First-principles data

Q: What does DFT-r2SCAN give for Cs₃AuF₇ in P4/mbm, #127?
A: The magnetization is 0.051 T.

Task: estimate the DFT-r2SCAN result for Mn₇GaN₂ in P4/mmm, #123.
Answer: magnetization 0.92 T and spin polarization P at the Fermi energy -45 %
Experiment gives Mn3.5Ga0.5N (alloy, perovskite, Pm-3m) a saturation moment per atom of 0.143 μB (0 K).

Task: estimate the r²SCAN+rVV10 result for C₁₉H₁₁Cl₂MnN₃ in P1̄, #2.
Answer: magnetization 0.15 T

Q: What does DFT-r2SCAN give for RhPd₆Ag in P4/mmm, #123?
A: The magnetization is 0.34 T and the spin polarization P at the Fermi energy is -71 %.

Q: What does r²SCAN+U give for Li₂PuO₄ in Pnma, #62?
A: The magnetization is 0.29 T.

Q: What does r²SCAN+U give for TlPuWO₆ in Imma, #74?
A: The magnetization is 0.23 T.

Q: What does DFT-r2SCAN give for RbLiHgF₆ in P312, #149?
A: The magnetization is 0.15 T.

Task: estimate the r²SCAN+rVV10 result for TlAgNpBr6 in P-31c.
Answer: magnetization 0.11 T

Task: estimate the DFT-r2SCAN result for TiFe2B4 in Immm.
Answer: magnetization 0.89 T and spin polarization P at the Fermi energy -10 %

Task: estimate the r²SCAN+U result for CdUF₆ in Fm3̄m, #225.
Answer: magnetization 0.14 T

Q: What does DFT-r2SCAN give for BaNiCrS₃ in Cmcm, #63?
A: The magnetization is 0.19 T and the spin polarization P at the Fermi energy is 100 %.

Task: estimate the DFT-r2SCAN result for Nb2Co3Zn in P63/mmc.
Answer: magnetization 0.93 T and spin polarization P at the Fermi energy -16 %